| Compound | Symmetry | Case | Theory | Calculated electronic band gap [eV] | measured |
|---|---|---|---|---|---|
| BaP2Ti | P4/nmm | - | hybrid DFT (HSE06) | 0.00 | - |
| GaAlBAs3 | Cm | (010) surface, 9.4 Å film | DFT (PBEsol) | 0.64 | - |
| Ga2MoNb2 | P4/mbm | (100) face, 10.1-Å-thick slab | hybrid DFT (HSE06) | 0.00 | - |
| AlBP2 | Pmn21 | (100) face, 5.2-Å-thick slab | HISS | 1.61 | - |
| AgAuHf | P4/nmm | (100) face, 8.6-Å-thick slab | hybrid DFT (HSE06) | 0.00 | - |
| Sb2AsTe2 | C2/m | - | HSE06+D3(BJ) | 0.00 | - |
| AlO4W | Cmmm | (100) face, 9.5-Å-thick slab | hybrid DFT (HSE06) | 0.00 | - |
| HfZr2Cr2N5 | C2/m | - | hybrid DFT (HSE06) | 0.00 | - |
| Al2Ga3N3P2 | R3m | (11-20) face, 5.1-Å-thick slab | hybrid DFT (HSE06) | 1.67 | - |
| UMoB4 | Cmmm | - | DFT (r2SCAN) | 0.00 | - |
| Hf5InRu4 | P4/mmm | (110) face, 9.0-Å-thick slab | DFT (r2SCAN) | 0.00 | - |
| AlBa2BiO6 | Fm-3m | - | hybrid DFT (HSE06) | 1.38 | - |
| DyTlSe2 | R-3m | - | DFT (r2SCAN) | 0.00 | - |
| Au | C2/m | - | hybrid DFT (HSE06) | 0.00 | Au (phase not stated): band gap 0 eV (a metal, no gap) |
| tungsten telluride | P-6m2 | ultrathin sheet, 3 layers thick | rev-vdW-DF2 | 0.98 | WTe2 (1T', 6-layer polytype): band gap 0.06 eV (quantum spin Hall monolayer on bilayer graphene/6H-SiC, ARPES) |
| Ti2GaC MAX phase | P63/mmc | - | HSEsol | 0.00 | - |